Computed values

We ran binary-encounter-Bethe (BEB) theory on Hartree-Fock orbitals with an ωB97M-V threshold on gaseous SnMe3(NiPr2) (name: (diisopropylamido)trimethyltin) (remark: not checked against measurements) and found that its electron energy at the peak of the ionization cross section is 72 eV. We ran binary-encounter-Bethe (BEB) theory on G0W0 levels//ωB97X-D3(BJ) on gaseous Sn(OtBu)3 (name: tris(tert-butoxo)tin) (remark: not checked against measurements) and found that its electron energy at the peak of the ionization cross section is 74 eV. We ran binary-encounter-Bethe (BEB) theory on G0W0 levels//ωB97X-D3(BJ) on gaseous SnH2(tBu) (name: (tert-butyl)dihydridotin) (remark: not checked against measurements) and found that its electron energy at the peak of the ionization cross section is 64 eV. We ran binary-encounter-Bethe (BEB) theory on G0W0 levels//ωB97X-D3(BJ) on gaseous CH2I2 (name: diiodomethane) (remark: not checked against measurements) and found that its electron energy at the peak of the ionization cross section is 56 eV. We ran binary-encounter-Bethe (BEB) theory on G0W0 levels//ωB97X-D3(BJ) on gaseous SnH(NMe2)2 (name: bis(dimethylamido)hydridotin) (remark: not checked against measurements) and found that its electron energy at the peak of the ionization cross section is 68 eV. When gaseous CHF2 (name: difluoromethyl radical) is calculated with binary-encounter-Bethe (BEB) theory on G0W0 levels//ωB97X-D3(BJ) (remark: not checked against measurements), the electron energy at the peak of the ionization cross section is 108 eV. When gaseous GaCl2(OH2) (name: aquadichlorogallium) is calculated with binary-encounter-Bethe (BEB) theory on G0W0 levels//ωB97X-D3(BJ) (remark: not checked against measurements), the electron energy at the peak of the ionization cross section is 72 eV. When gaseous AlCl(OH2) (name: aquachloroaluminium) is calculated with binary-encounter-Bethe (BEB) theory on G0W0 levels//ωB97X-D3(BJ) (remark: not checked against measurements), the electron energy at the peak of the ionization cross section is 62 eV. When gaseous PMe2(OtBu) (name: (tert-butoxy)dimethylphosphine) is calculated with binary-encounter-Bethe (BEB) theory on G0W0 levels//ωB97X-D3(BJ) (remark: not checked against measurements), the electron energy at the peak of the ionization cross section is 72 eV. When gaseous CBr3I (name: tribromoiodomethane) is calculated with binary-encounter-Bethe (BEB) theory on G0W0 levels//ωB97X-D3(BJ) (remark: not checked against measurements), the electron energy at the peak of the ionization cross section is 60 eV. We ran binary-encounter-Bethe (BEB) theory on G0W0 levels//ωB97X-D3(BJ) on gaseous Ga(OMe)2 (name: dimethoxogallium) (remark: not checked against measurements) and found that its electron energy at the peak of the ionization cross section is 82 eV. We ran binary-encounter-Bethe (BEB) theory on G0W0 levels//ωB97X-D3(BJ) on gaseous MgEtCl (name: chloro(ethyl)magnesium) (remark: not checked against measurements) and found that its electron energy at the peak of the ionization cross section is 64 eV.